At the HSE06 ΔSCF on r2SCAN geometries level, the Hf_La–O_i complex in hexagonal La2O3 (charge +1, on the O site with 6 La at 2.73 Å, atom: Hf with 6 O at 2.06 to 2.24 Å, part of the defect) (remark: such values missed their lab check, which had only other elements; the frozen core may make Hf's shifts 10 to 20% too large) shows a ΔE_B(Hf 4f) relative to Hf_La (q = +1) of 0.08 eV. At the PBEsol ΔSCF on r2SCAN geometries level, N on O's site next to interstitial Li in monoclinic HfO2 (P21/c) (charge 0, on the O site with 4 Hf at 2.14 to 2.25 Å, atom: Hf with 6 O at 2.10 to 2.28 Å, 1 N at 2.14 Å and 1 Li at 2.40 Å, 2.1 Å from the defect) (remark: such values missed their lab check, which had only other elements; the frozen core may make Hf's shifts 10 to 20% too large) shows a ΔBE(Hf 4f) vs. defect-free bulk of -0.42 eV. According to r2SCAN ΔSCF on HSE06 geometries, a Hf atom (bonded to 7 O at 2.07 to 2.30 Å; 4.0 Å into the amorphous HfO2 from the SiO2/HfO2 interface nearest the channel's upper face) in a stack of HfO2/SiO2 bilayer on (001) silicon (remark: atoms' shifts narrowly missed their lab check; one small model of the interface; a final state kept from drawing electrons into an empty level; the frozen core made Hf's shifts 21% too large in test molecules) has a ΔE_B(Hf 4f) referenced to the average line position inside the a-HfO2 layer of 0.07 eV. At the r2SCAN ΔSCF on HSE06 geometries level, a Hf atom (bonded to 6 O at 1.92 to 2.41 Å; 2.5 Å from the defect's centre; 0.6 Å into the amorphous HfO2 from the interface) at an O vacancy with added NH (charge +6; 1.6 Å into the amorphous InGaZn4O7 from the interface) in a stack of amorphous HfO2 on an amorphous InGaZn4O7 substrate (remark: atoms' shifts narrowly missed their lab check; one small model of the interface; includes a wider rearrangement of the stack; an unsure alignment; atoms move off their sites; the passivant doesn't stay bonded at the defect; the frozen core made Hf's shifts 21% too large in test molecules) shows a Hf 4f core-level shift relative to the same atom in the defect-free structure of 0.38 eV. At the HSE06 ΔSCF on r2SCAN geometries level, the Hf_Si–P_Si complex in β-Si3N4 (charge -3, atom: Hf with 6 N at 1.94 to 2.85 Å, part of the defect) (remark: such values missed their lab check, which had only other elements; the frozen core may make Hf's shifts 10 to 20% too large) shows a ΔE_B(Hf 4f) relative to Hf_Si (q = 0) of -1.79 eV. According to PBEsol ΔSCF on HSE06 geometries, a Hf atom (bonded to 7 O at 2.00 to 2.44 Å; 3.0 Å from the defect's centre; 3.1 Å into the amorphous HfO2 from the interface) at an O vacancy (charge +2; 1.1 Å into the amorphous HfO2 from the interface) in a stack of amorphous HfO2 on an amorphous InGa3Zn2O8 substrate (remark: atoms' shifts narrowly missed their lab check; one small model of the interface; includes a wider rearrangement of the stack; the frozen core made Hf's shifts 21% too large in test molecules) has a Hf 4f core-level shift relative to the same atom in the defect-free structure of 0.46 eV, an initial-state component of the Hf 4f CLS vs. the same atom in the defect-free cell of 0.49 eV and a screening part of the defect-induced Hf 4f core-level shift (same atom, with vs. without the defect) of -0.03 eV. At the LAK ΔSCF on r2SCAN geometries level, a Hf atom (bonded to 7 O at 2.01 to 2.30 Å; 3.1 Å from the defect's centre; 3.1 Å into the monoclinic HfO2(010) from the electrode's outer plane) at interstitial H (2.1 Å into the monoclinic HfO2(010) from the electrode's outer plane) in a stack of O-enriched TiN(001)/monoclinic HfO2(010)/TiN(001) heterostructure (O excess of 7.5 nm⁻²) (remark: atoms' shifts narrowly missed their lab check; one small model of the interface; the shift's zero is unsure by a few tenths of an eV; the frozen core made Hf's shifts 21% too large in test molecules) shows a binding-energy shift of the Hf 4f photoelectron line from its mean position in defect-free m-HfO2(010) at 3–5.5 Å from the metal of -0.02 eV. At the r2SCAN ΔSCF level, C on O's site next to W on Hf's site in HfZrO4 (Pc) (polar orthorhombic phase, Hf and Zr in alternate (001) planes, charge 0, on the O site with 2 Hf at 2.04 to 2.13 Å and 1 Zr at 2.17 Å, atom: Hf with 6 O at 2.04 to 2.24 Å and 1 C at 2.28 Å, 2.3 Å from the defect) (remark: such values missed their lab check, which had only other elements; the frozen core may make Hf's shifts 10 to 20% too large) shows a ΔBE(Hf 4f) vs. defect-free bulk of -0.26 eV, an initial-state contribution to the Hf 4f core-level shift relative to the perfect crystal of -0.09 eV and a final-state term of the Hf 4f CLS (referenced to the defect-free bulk) of -0.17 eV. At the PBEsol ΔSCF on HSE06+D3(BJ) geometries level, a Hf atom (bonded to 1 H at 1.87 Å and 6 O at 2.03 to 2.51 Å; bonded to the added H; 2.7 Å into the amorphous HfO2 from the interface) at interstitial H (charge -1; 1.2 Å into the amorphous HfO2 from the interface) in a stack of amorphous HfO2 on single-layer WSe2 (remark: atoms' shifts narrowly missed their lab check; one small model of the interface; the frozen core made Hf's shifts 21% too large in test molecules) shows a Hf 4f core-level shift with respect to the mean binding energy in the interior of a-HfO2 without the defect of -0.82 eV, a Hf 4f core-level shift in the initial-state approximation, relative to the average for atoms inside the amorphous HfO2 in the absence of the defect of -0.73 eV and a final-state term in ΔE_B(Hf 4f), taking the interior mean of the defect-free amorphous HfO2 as zero of -0.09 eV. At the r2SCAN ΔSCF level, a Hf atom (bonded to 5 O at 2.03 to 2.12 Å and 2 Pt at 2.95 to 3.15 Å; 4.2 Å from the defect's centre; 2.7 Å into the amorphous HfO2 from the electrode's outer plane) at H on O's site (1.9 Å into the amorphous HfO2 from the electrode's outer plane) in a stack of amorphous HfO2 between Pt(111) electrodes (remark: atoms' shifts narrowly missed their lab check; one small model of the interface; the stack has a lower, rebuilt form; includes a wider rearrangement of the stack; atoms move off their sites; the frozen core made Hf's shifts 21% too large in test molecules) shows a Hf 4f core-level shift relative to the same atom in the defect-free structure of 0.26 eV. At the HSE06 ΔSCF level, a Hf atom (bonded to 5 O at 1.98 to 2.48 Å; 1.9 Å from the defect's centre; 0.8 Å into the amorphous SiO2 from the SiO2/Hf0.5Zr0.5O2 interface nearest the channel's lower face) at an O vacancy (charge 0; 0.1 Å into the amorphous SiO2 from the SiO2/Hf0.5Zr0.5O2 interface nearest the channel's lower face) in a stack of Hf0.5Zr0.5O2/SiO2 bilayer on (001) silicon (remark: atoms' shifts narrowly missed their lab check; one small model of the interface; without the defect, a final state kept from drawing electrons into an empty level; a final state kept from drawing electrons into an empty level; the frozen core made Hf's shifts 21% too large in test molecules) shows a Hf 4f core-level shift relative to the same atom in the defect-free structure of -1.25 eV. At the HSE06 ΔSCF level, a Hf atom (bonded to 5 O at 1.99 to 2.24 Å; 2.1 Å from the defect's centre; 3.0 Å into the amorphous HfO2 from the interface) at an O vacancy (charge 0; 3.2 Å into the amorphous HfO2 from the interface) in a stack of HfO2 on Si(001) (remark: atoms' shifts narrowly missed their lab check; one small model of the interface; the frozen core made Hf's shifts 21% too large in test molecules) shows a Hf 4f core-level shift with respect to the mean binding energy in the interior of a-HfO2 without the defect of -0.65 eV.